Calculated properties

* ScInGaN<sub>3</sub> (scandium indium gallium nitride) [No. 156], (11-20) facet, 6.3 Å film: PBEsol VBM depth below vacuum 4.56 eV
* LN-type zinc tin trioxide: PET-MAD-S 1.6 (machine-learned potential) volume per atom 11.3 Å³/atom
* WSSe, neutral tungsten vacancy (V<sub>W</sub>) in a sheet, 36-atom cell: PBE calculated largest energy gap near the Fermi level 0.553 eV, calculated ε(lowest unoccupied) − ε(highest occupied) 0.146 eV
* orthorhombic cadmium diphosphide, neutral interstitial lithium (Li<sub>i</sub>), 24-atom cell, P-rich: SCAN (remark: doubtful: it includes the strain energy of another functional's geometry) defect formation energy 0.26 eV
* L10 NiFe [P4/mmm], (110) surface, 3.6 Å film: PBEsol magnetization M 1.83 μB/atom
* Bi<sub>2</sub>Pb<sub>2</sub>Sr<sub>2</sub>AsCl<sub>3</sub> [No. 8]: PBE (remark: doubtful: the gap is so narrow that the bands may be inverted) effective mass of electrons 0.22 m_e
* LiAlO2 [P41212], (001) surface, 4.7 Å film: PBEsol+D3 E<sub>vac</sub> − E<sub>CBM</sub> 2.62 eV
* SnGe7 [P-43m], neutral Ge vacancy (next to 4 Ge), 32-atom cell: vdW-DF-cx near-Fermi-level density of states (DOS, window half-width ≈ 0.4 eV) 0.230 states/eV per atom
* HfSbCl [No. 156], nanosheet, 1 layer: PBE+D3(BJ) formation energy per atom -0.80 eV per atom
* ordered RhGe<sub>0.5</sub>Si<sub>0.5</sub> [No. 31]: PET-OMat-S (machine-learned potential) (remark: without LO-TO splitting) maximum zone-center phonon frequency (no LO-TO splitting) 357 1/cm
* TiNb2TaC4 [P2/m], neutral Nb-on-Ti antisite, 32-atom cell, from the pure elements: PBE defect formation energy 0.74 eV
* Zr<sub>2</sub>CoP (zirconium cobalt phosphide) [No. 11], (010) facet, 3.6 Å film: LDA near-Fermi-level density of states (DOS, window half-width ≈ 0.2 eV) 1.041 states/eV per atom
* (100)-oriented t-zirconium(IV) oxide surface, 9.0 Å film: PW91 (remark: doubtful: it includes the strain energy of another functional's geometry) γ<sub>surf</sub> 1.42 J m⁻² [experiment: ZrO2 (tetragonal, P42/nmc): mean surface energy 0.9 J/m² (powder, nanostructure, surface enthalpy, nanocrystalline, area from XRD crystallite size, oxide melt solution calorimetry)]
* FeNiI4 [P21/m]: LDA largest local magnetic moment (spin contribution) 3.492 Bohr magnetons
* Sc<sub>3</sub>Sb<sub>3</sub>SeS<sub>2</sub>Te<sub>6</sub>, nanosheet: HSE06 (remark: doubtful: it includes the strain energy of another functional's geometry) E<sub>mix</sub> (reference: ScSbSeTe<sub>2</sub> and ScSbSTe<sub>2</sub> sheets of the same type) 1.108 meV atom⁻¹
* ordered In<sub>0.25</sub>Ga<sub>0.75</sub>S [No. 156], phosphorus atom occupying a sulfur lattice site (P<sub>S</sub>) (site 2 of 4), 1 in 16: LDA (remark: doubtful: it includes the strain energy of another functional's geometry) substitutional energy 1.84 eV
* zinc-blende CdS [F-43m], neutral S vacancy, 32-atom cell: PBE mean radial shift ⟨Δr⟩ of the defect's first neighbours (negative if inward) -0.281 angstrom, max. displacement of host atoms 0.535 angstrom
* Ge2Si5 [Imma], C substituting for Ge, 25% C: HSE06 calculated largest energy gap near the Fermi level 0.580 eV, calculated ε(lowest unoccupied) − ε(highest occupied) 0.580 eV
* BiSi<sub>2</sub>NbO<sub>8</sub> [No. 119], nitrogen atom occupying an oxygen lattice site (N<sub>O</sub>) (2-fold site), 1 in 24: SevenNet-0 (machine-learned potential) substitutional energy 3.57 eV
* Pd<sub>2</sub>Ni<sub>5</sub> intermetallic [No. 12]: MEAM (force field) volume per atom 12.2 Å³/atom
* VNbO<sub>4</sub> (vanadium niobium oxide) [No. 119], (100) facet, 3.9 Å film: PBE WF 4.52 eV
* Nb2MoWSe8, sheet: rSCAN (remark: doubtful: it includes the strain energy of another functional's geometry) E<sub>mix</sub> (reference: NbWSe<sub>4</sub> and NbMoSe<sub>4</sub> sheets of the same type) -1.829 meV atom⁻¹
* NbP<sub>2</sub> (niobium diphosphide) [No. 12], (100) facet, 15.4 Å film: PBE WF 3.63 eV
* ThCr2Si2-type BaPd2As2 [I4/mmm], (100) surface, 6.8 Å film: r2SCAN near-Fermi-level density of states (DOS, window half-width ≈ 0.2 eV) 0.532 states/eV per atom